formula, space group, system, theory, remark, result
ScRh2NiC, "P4/mmm, no. 123", -, OFR2, -, density of electronic states g(E) within roughly 0.4 eV on either side of the Fermi level 0.620 states/eV per atom
LaGaTe2, "Pmn21, no. 31", -, MS-PBEl, doubtful, index of refraction n for 589 nm light 4.909
NbMoS4, "R-3m, no. 166", 1/1 SL, r2SCAN+D3(BJ), -, crystallographic density D_x 4.661 g cm⁻³; mean distance to the closest neighbouring atom 2.443 Å; a-axis lattice constant 3.288 Å; length of lattice vector c 36.19 Å; average distance from Nb to its 6 nearest neighbors 2.458 Å; average distance from Mo to its 6 nearest neighbors 2.427 Å
MgCu2SnS4, "P-42m, no. 111", -, r²SCAN, -, atomic volume 20.5 Å3/atom